Simulation summary

| compound | case | method | remark | non-dissociative adsorption energy (negative if bound) [eV] |
|---|---|---|---|---|
| clean (0001) facet of Ru | bis(ethylcyclopentadienyl)ruthenium adsorbed on a full inhibitor layer of butanal (bound by butanal → C4H7O* + ½ H2; 3.8 per nm²), less one molecule per cell,, A = 1.57 nm² per cell | rev-vdW-DF2//r²SCAN+rVV10 | not checked against measurements; the inhibitors move aside, over an unknown barrier | -0.82 |
| amorphous SiO₂ surface with an OH density of 4.1 nm⁻² | MoO2Cl2 adsorbed on a full inhibitor layer of CF3COOH (bound by CF3COOH + OH* → C2O2F3* + H2O; 3.4 per nm²), A = 1.45 nm² per cell | HSE06-D3(BJ)//r²SCAN+rVV10 | not checked against measurements; one patch of a glass that a learned potential made; the slab has a lower form | -0.42 |
| amorphous Si₃N₄ with 4.3 NH₂ and 4.3 NH per 100 Å² of surface | MoOF4 adsorbed on a full inhibitor layer of acetic acid (bound by AcOH + NH2* → C2H3O2* + NH3; 4.3 per nm²), less one molecule per cell,, A = 1.16 nm² per cell | HSE06-D3(BJ)//r²SCAN+rVV10 | not checked against measurements; one patch of a glass that a learned potential made; the slab has a lower form | -1.19 |
| clean (110) facet of W | benzenethiol adsorbed, A = 1.13 nm² per cell | r²SCAN+rVV10 | - | -3.91 |
| Cl-covered m-HfO₂(-111) (terminal: 2.3 nm⁻², bridging: 6.9 nm⁻²) | MoOCl4 adsorbed, A = 1.31 nm² per cell | optB88-vdW//r²SCAN+rVV10 | not checked against measurements; includes the strain of a crowded layer | -0.71 |
| amorphous Al₂O₃ surface with an OH density of 7.2 nm⁻² | H2 adsorbed on a full inhibitor layer of hexamethyldisilazane (bound by SiMe3(NHSiMe3) + H* → SiC3H9* + SiC3H11N; 2.7 per nm²), A = 1.11 nm² per cell | r²SCAN+rVV10 | this method missed its lab check on layers' densities and losses; one patch of a glass that a learned potential made; the slab has a lower form | -0.05 |
| amorphous InGaZnO₄ surface with an OH density of 6.9 nm⁻² | butanethiol adsorbed, A = 1.16 nm² per cell | r²SCAN+rVV10 | not checked against measurements; one patch of a glass that a learned potential made; the slab has a lower form | -1.01 |